Calculated properties

At the r²SCAN level, amorphous indium gallium oxide (2:1 In:Ga) with one O replaced by Cl (O site, originally CN = 4 with r(O–Ga) = 1.87, 1.89 Å and r(O–In) = 2.41, 2.47 Å, E_C − E_F = 0, w.r.t. ½Cl₂ and ½O₂) (remark: a learned potential made the glass; not checked against measurements; one site in one model; in a larger cell the conduction band may take its electrons) shows an energy of formation for charge state -1 of 3.69 eV.

According to r2SCAN+rVV10//rev-vdW-DF2, Ti(CH3CH(CH3)OH)(CH3CH(CH3)O)(NH2) adsorbed on N/Ti-terminated TiN(100) (remark: the same calculation in rev-vdW-DF2 missed its lab check) has a ΔE_f (vs. Ti(s), CH₄(g), H₂O(g), NH₃(g), H₂(g)) of 0.78 eV.

At the HISS level, the O-site F dopant in a-InGaZnO₄ (270 K/ps quench) (O site with d(O–Ga) = 1.80 Å and d(O–In) = 2.16, 2.17 Å in the defect-free cell, ε_F at CBM, μ = ½E(F₂) and ½E(O₂)) (remark: a learned potential made the glass; not checked against measurements; one site in one model) shows an energy of formation for charge state +1 of 0.13 eV and an energy of formation for charge state -1 of 0.14 eV.

At the RPBE//rev-vdW-DF2 level, CCN on Al-terminated γ-TiAl(110) (remark: the same calculation in rev-vdW-DF2 missed its lab check) shows a formation energy referenced to gas-phase CH₄, NH₃ and H₂ of 3.56 eV.

According to RPBE//rev-vdW-DF2, Ir(C2H4)(CO)3 adsorbed on Al/Ir-terminated IrAl(110) (remark: the same calculation in rev-vdW-DF2 missed its lab check) has a ΔE_form (ref. Ir(s), CH₄(g), H₂O(g), H₂(g)) of 6.85 eV.

At the r2SCAN+rVV10//rev-vdW-DF2 level, cyclic CH₂CHCHCHCHCH adsorbed on the Ru(0001) surface (remark: the same calculation in rev-vdW-DF2 missed its lab check) shows a formation energy relative to CH₄(g) and H₂(g) of 4.41 eV.

At the rev-vdW-DF2 level, cyclo[CH(Si)CHCHCHCH] adsorbed on Mo/Si-terminated tetragonal MoSi2(110) (remark: this method missed its lab check) shows a formation energy referenced to gas-phase SiH₄, CH₄ and H₂ of 4.66 eV.

At the rev-vdW-DF2 level, atomic Rh adsorbed on Rh(111) precovered with 9.9 AlCl per nm² (simulation cell of 1.01 nm² in the surface plane) (remark: this method missed its lab check on clean surfaces) shows a formation energy with solid elemental Rh as reference of 0.46 eV and a change in E_ads with respect to the pristine surface (positive = less strongly bound) of -1.09 eV.

According to HSE06 (relaxed in HSE06), amorphous indium gallium oxide (3:1 In:Ga) with one O replaced by F (O site with Ga–O = 1.93 Å and In–O = 2.14, 2.16, 2.27 Å before defect formation, E_F = E_CBM, chemical potentials from ½F₂ and ½O₂) (remark: a learned potential made the glass; not checked against measurements; one site in one model) has an energy of formation for charge state +1 of -0.79 eV.

At the HISS level, H interstitial near Si₃N₄ on both polar faces of GaN (1.8 Å into the amorphous Si3N4 from interface 2, the N face, (000-1), of GaN against Si3N4, bonded to 1 N at charge +1, bonded to 1 Si at charge -1, Fermi level at the VBM of GaN, against H2 molecules) (remark: one site in one model; its depth differs with its charge; not checked against measurements) shows a formation energy for a defect charge of -1 of 3.60 eV.

According to r2SCAN+rVV10//rev-vdW-DF2, Al/Rh-terminated RhAl(110) with adsorbed CH₃N(CH)CH₂ (remark: the same calculation in rev-vdW-DF2 missed its lab check) has a formation energy referenced to gas-phase CH₄, NH₃ and H₂ of 3.46 eV.

At the r2SCAN+rVV10//rev-vdW-DF2 level, surface-bound SiCH₃ on IrSi (011) in the b < a < c axis setting, Si-terminated (remark: the same calculation in rev-vdW-DF2 missed its lab check) shows a formation energy referenced to gas-phase CH₄, SiH₄ and H₂ of -0.95 eV.

At the r2SCAN+rVV10//rev-vdW-DF2 level, Mo(CH₃NCH₂)(N(CH₃)₂) on Mo(111) (remark: the same calculation in rev-vdW-DF2 missed its lab check) shows a ΔE_form (ref. Mo(s), CH₄(g), NH₃(g), H₂(g)) of 1.58 eV.

At the rev-vdW-DF2 level, atomic H adsorbed on Si-terminated C54-TiSi2(111) precovered with 8.8 Si per nm² (1.36 nm² cell) (remark: this method missed its lab check on clean surfaces) shows an E_f [reference species: H₂(g)] of -0.21 eV and a change in E_ads with respect to the pristine surface (positive = less strongly bound) of 0.05 eV.

According to HSE06, an H interstitial near where Al₂O₃ meets the (0001) face of GaN (0.8 Å into the GaN from interface 2, the N face, (000-1), of GaN against Al2O3, bonded to 1 N at charge +1, bonded to 3 Al at charge -1, Fermi level at the VBM of GaN, against H2 molecules) (remark: one site in one model; its depth differs with its charge; not checked against measurements) has a formation energy for a defect charge of -1 of 3.88 eV.

At the PBEsol on r2SCAN geometries level, V_Ru in a-Ru₄₆W₂₈N₂₆ (mean value over the sites sampled) (remark: not checked against measurements; a learned potential made the glass; only 2 sites gave a value; sites were chosen for an easy hop of the host's atom) shows a formation energy referenced to bulk Ru of 1.19 eV.